DFT (r2SCAN) predicts that orthorhombic ordered Si1.5Ge0.5C in Cmc21, orthorhombic (-0.5% uniaxial strain along [100]) has a harmonic average of the effective mass of holes over crystal directions of 0.545 m_e, a strain energy of 0.352 meV atom⁻¹ and a stress along the uniaxial loading direction (positive for tension) of -1.668 GPa.
DFT (PBEsol) gives orthorhombic Sc3BiO7 in Cmcm, orthorhombic (on the lattice of Y3BiO7) (remark: doubtful) a harmonic average of the effective mass of holes over crystal directions of 1.599 m_e.
rev-vdW-DF2 predicts that C7H8O2Te in P-1 (at 4 GPa) has a harmonic average of the effective mass of holes over crystal directions of 1.426 m_e.
rVV10 gives triclinic C22H24S2 in P-1, triclinic (at 3 GPa) (remark: doubtful: the cell isn't fully relaxed) a harmonic average of the effective mass of holes over crystal directions of 1.706 m_e.
PBEsol+U+D4 predicts that rhombohedral Ca2SrUO6 in R-3, rhombohedral (remark: doubtful) has a harmonic average of the effective mass of holes over crystal directions of 2.200 m_e.
DFT (r2SCAN) predicts that tetragonal K2HgSiTe4 in I-42m, tetragonal (remark: doubtful) has a harmonic average of the effective mass of holes over crystal directions of 0.763 m_e.
DFT (LDA) predicts that cubic CH4 in I-43m, cubic (at 1.5 GPa) (remark: doubtful: the pseudopotential, basis or grid may have caused an error) has a harmonic average of the effective mass of holes over crystal directions of 1.227 m_e.
DFT (r2SCAN) gives ZnGeO3 ilmenite (+2.25% shear strain between [0001] and [1-100]) (remark: doubtful) a harmonic average of the effective mass of holes over crystal directions of 2.249 m_e.